DFT results

At the DD-PBE0 on HSE06 geometries level, a complex of vanadium incorporated on the silicon sublattice and sulfur incorporated on the carbon sublattice in 4H-SiC (4H polytype, charge 0, spin 3/2, on the quasi-cubic site of C and the quasi-cubic site of Si, about Cs symmetry, nucleus: V with 4 C at 2.02 to 2.49 Å and 1 S at 2.30 Å, part of the defect and with the most spin) (remark: not checked against measurements; the sign means little, as η is near 1) shows a quadrupole coupling constant e²qQ/h for ⁵¹V of 7.36 MHz.